DFT results

Crystal, Symmetry, Case, Method, Remark, Result, experimental value
theta-alumina, -, "biaxial ε_∥ = -1.6%, (001) plane", DFT-LDA, -, hole effective mass (harmonic mean over directions) 4.118 m_e, -
wurtzite ZnSe, P63mc, -1.5% biaxial strain in the (0001) plane, WC, -, hole effective mass (harmonic mean over directions) 0.235 m_e, "unstrained ZnSe (zincblende, F-43m): hole mass 0.6 m_e (300 K)"
Sn3Ge2SiN8, "C2/m, No. 12", uniaxial strain ε = +1% along [001], DFT (PBEsol), doubtful, hole effective mass (harmonic mean over directions) 0.936 m_e, -
β-Si3N4, P63/m, +1% biaxial strain in the (10-10) plane, DFT (PBE), -, hole effective mass (harmonic mean over directions) 1.022 m_e; strain energy E_s 2.942 meV/atom; direction-averaged in-plane stress σ_ip (positive for tension) 4.532 GPa, -
BeS2 (beryllium sulfide), "Cccm, No. 66", -, PBE+D3, -, hole effective mass (harmonic mean over directions) 0.242 m_e, -
SnSi11 (tin silicide), "Cm, No. 8", uniaxial strain ε = -0.75% along [001], DFT-LDA, -, hole effective mass (harmonic mean over directions) 0.210 m_e, -
Y5InN6 (yttrium indium nitride), "C2/m, No. 12", -, DFT (PBEsol), -, hole effective mass (harmonic mean over directions) 0.496 m_e, -
Al4S3Se3, P2/m, -, PBE+D3(BJ), doubtful, hole effective mass (harmonic mean over directions) 0.573 m_e, -
Ag2ScAlO4 (silver scandium aluminum oxide), "P-6m2, No. 187", -, DFT (PBE), doubtful, hole effective mass (harmonic mean over directions) 1.641 m_e, -
AlGe2TaO6, "Fm-3m, No. 225", pressurized to 2.5 GPa, DFT (PBE), doubtful, hole effective mass (harmonic mean over directions) 0.415 m_e, -
InGa3Al2N6, Cm, -, DFT (PBEsol), -, hole effective mass (harmonic mean over directions) 0.604 m_e, -
Mg5Zn2O7 (magnesium zinc oxide), "C2/m, No. 12", "uniaxial ε_[010] = +4.5%, ε_⊥ = 0", DFT (PBEsol), -, hole effective mass (harmonic mean over directions) 2.157 m_e; strain energy E_s 13.86 meV/atom; uniaxial normal stress (compression negative) 9.518 GPa, -
Al3As2Sb, C2221, -, DFT (r2SCAN), -, hole effective mass (harmonic mean over directions) 0.244 m_e; configurational energy (I-4m2 ordering taken as zero) -7.029 meV/atom, -
ordered GaTe0.25Se0.75, "P3m1, No. 156", -, r²SCAN+rVV10, -, hole effective mass (harmonic mean over directions) 0.219 m_e, -
Ga3B2N5, "I-4m2, No. 119", +3% shear deformation between [001] and [110], DFT (r2SCAN), -, hole effective mass (harmonic mean over directions) 0.516 m_e; strain energy E_s 4.719 meV/atom; tangential stress 5.588 GPa, -
WMoSe3Te, P3m1, "-2.4% uniaxial strain along [0001], other dimensions held", PBE+D3(BJ), -, hole effective mass (harmonic mean over directions) 0.888 m_e; strain energy E_s 3.182 meV/atom; uniaxial normal stress (compression negative) -2.059 GPa, -
ordered Cd0.5Hg0.5S, "Cm, No. 8", uniaxial strain ε = +0.5% along [100], DFT (PBEsol), doubtful: the gap is so narrow that the bands may be inverted, hole effective mass (harmonic mean over directions) 0.106 m_e, -
CrMoO6 (chromium molybdenum oxide), "Pm, No. 6", -, rVV10, doubtful, hole effective mass (harmonic mean over directions) 1.732 m_e, -
SrPbTi2O6, P4/mmm, -1% biaxial strain in the (001) plane, DFT (PBEsol), -, hole effective mass (harmonic mean over directions) 0.775 m_e, -
ordered AlSe0.75S0.25, "P3m1, No. 156", "biaxial ε_∥ = +1.6%, (0001) plane", r²SCAN+rVV10, -, hole effective mass (harmonic mean over directions) 0.525 m_e, -
CaPbSn2O6 (calcium lead tin oxide), "Pmm2, No. 25", -, DFT (PBEsol), doubtful, hole effective mass (harmonic mean over directions) 1.984 m_e, -
Ba3HfTi2O9, P4mm, -1% uniaxial strain along [001], DFT (PBE), doubtful, hole effective mass (harmonic mean over directions) 1.307 m_e, -
BiSc2F9 (bismuth scandium fluoride), "Cmmm, No. 65", -, DFT (PBE), doubtful, hole effective mass (harmonic mean over directions) 0.644 m_e, -
ScGa2AlN4 (scandium gallium aluminum nitride), "P3m1, No. 156", -, DFT (r2SCAN), -, hole effective mass (harmonic mean over directions) 0.599 m_e, -